Compound  Space group  Functional  E_f [eV atom⁻¹]
Nb2 Ta5 Te1  Pmmm  r²SCAN  -0.08
titanium trisulfide  P21/m  r2SCAN+D3  -1.15
O53 Ti25 W1  C2  r2SCAN+U  -3.21
Bi3 O6 Y1  P21/c  r2SCAN+U  -1.96
O7 Pb1 Ta2  C2/c  r²SCAN  -2.45
copper aluminum telluride  P-42m  r2SCAN+rVV10  -0.33
IrPt7Si2  Pmm2  r²SCAN  -0.39
Ge1 Mo1 Si1  I4mm  r²SCAN  -0.26
thallium indium disulfide  R-3m  HSE06  -0.60
Ba2 Bi1 O6 Ru1  P63/mmc  r²SCAN  -2.02
Al7 Mg1 Mo8 O24  P1  r2SCAN+U  -2.53
ordered Cd0.75Zn0.25Te0.5Se0.5  Pmn21  r2SCAN+rVV10  -0.62
LiBi4S7  Cm  r2SCAN+rVV10  -0.50
KHC2O  P1  r2SCAN+rVV10  -0.84
AgCr2As2S4  R-3m  r²SCAN  -0.60
Be1 Ir2 Si1  Fm-3m  BEEF-vdW  -0.63
O16 Sn9 Ti3  C222  r²SCAN  -2.04
Co1 Ni4 Te8  P-3m1  r²SCAN  -0.20
InGaBi2  I-42d  r2SCAN+rVV10  -0.01
Mn4 O24 P6 Sr1  R-3  r2SCAN+U  -2.33
Ba3 O5 V1  P4/mmm  r²SCAN  -2.91
CsPd2AlGe  P4/nmm  PBEsol  -0.54
Cs2 Ge1 O4 Pt1  P42/n  HSEsol  -1.43
MgBeSi2O3N2  P63/mmc  r²SCAN  -2.24
rocksaline MgWN2  -  r2SCAN+rVV10  -1.14
Li2ScMg15Ge9  F222  r²SCAN  -0.37
In1 Nb8 S1 Se6 Ta8  Cm  r2SCAN+rVV10  -0.56
Al3 Cu1 Ge6 Li2 N12  Pc  r²SCAN  -0.65
Cs1 Ni25 Sn5 Te10  P4/m  r2SCAN+rVV10  -0.23
B1 F16 Mg6 Rb1  C2/m  PBEsol  -3.38
Al31Bi2Sb15As16  P1  HSEsol  -0.38
Co1 Ga5 Sc1  P4/mmm  r²SCAN  -0.44